DFT results

Bi3Pd2YSr (Pmm2, No. 25); r2SCAN; E_f: -0.7 eV atom⁻¹
MgNdTe3 (Pbcm, No. 57), non-spin-polarized; r2SCAN+rVV10; crystallographic density D_x: 6.25 g cm⁻³; electronic DOS g(E_F): 0.103 per eV per atom
TaMgLaCaO6 (Pc, No. 7); r2SCAN; net magnetic moment μ: 0.0 μ_B/atom
TaNb4Fe4Ge4 (I4/m), (231) surface; r2SCAN; surface formation energy: 2.0 J/m²
Y5B (I4/m, No. 87); r2SCAN; E_f: 0.0 eV atom⁻¹
NbLaS4 (C2/c, No. 15); r2SCAN+rVV10; net magnetic moment μ: 0.0 μ_B/atom
Nb3O (11-23) surface (R-3c, No. 167); r2SCAN; vacuum work function: 4.1 eV
InVTe3 (C2/c); r2SCAN+rVV10; crystallographic density D_x: 6.07 g cm⁻³; energy relative to competing phases: 136 meV atom⁻¹; E_coh: 3.39 eV atom⁻¹; electronic DOS g(E_F): 0.14 per eV per atom
Fe4SnSe3S2 (P-1); r2SCAN+rVV10; crystallographic density D_x: 4.91 g cm⁻³; energy relative to competing phases: 23 meV atom⁻¹; E_coh: 4.18 eV atom⁻¹
NiIn3O6 (P-3); r2SCAN+U (remark: the magnetic order is undecided); net magnetic moment μ: 0.1 μ_B/atom
SnLa2Sb (Cmcm, No. 63); r2SCAN+rVV10; net magnetic moment μ: 0.0 μ_B/atom
MnCuGeO4 (Pnma, No. 62); r2SCAN+U; maximum on-site magnetic moment: 4.17 μB; μ_0M: 0.00 T; energy gain of the FM state over the most stable alternative spin configuration: -60 meV per magnetic atom